At the r2SCAN, for its lowest face level, Li<sub>2</sub>CoN [P-3m1, #164] shows a surface energy γ of 0.50 J/m² and a surface IP of 2.76 eV.
According to the study of a defect (r2SCAN, along one configuration coordinate), Na on Ca's site in K3Ca12Bi4Se3Br9 [R32] has a defect electron-phonon coupling strength (Huang-Rhys S) of 30.2 and a room-temperature linewidth of the acceptor emission band of 0.38 eV.
According to r2SCAN+rVV10, the (0001) CsScPt<sub>3</sub> surface [P-3m1, #164] has a surface energy of 0.07 J/m².
At the r2SCAN meta-GGA level, BiCu<sub>16</sub>Hg<sub>8</sub>Si<sub>7</sub>Te<sub>31</sub>I [Cm, #8] shows a calculated E<sub>gap</sub> of 0.22 eV.